Crystal & Theory & Unscreened plasma frequency [eV] & rms Fermi velocity [×10⁶ m/s] & Allen–Dynes logarithmically averaged phonon energy [meV] & Allen–Dynes root-mean-square phonon frequency ω$_{2}$ [meV] & EPC constant λ × second moment of the phonon energy ⟨ω²⟩ [meV²] & Phonon energy at which the cumulative electron-phonon coupling λ(ω) reaches half its total [meV] \\
\hline
platinum cobaltate delafossite & r²SCAN & 4.8 & 1.05 & 16 & 20 & 26 & 15 \\